According to DD-r2SCAN, a missing silicon atom in β-silicon nitride (net spin 0 μB at charge -2 and 1 μB at charge -3) (remark: a lower electronic state was found; such values missed their lab check) has a reorganisation energy λ for q = -2, starting at the q = -3 equilibrium geometry of 2.37 eV and a reorganisation energy λ for q = -3, starting at the q = -2 equilibrium geometry of 3.44 eV.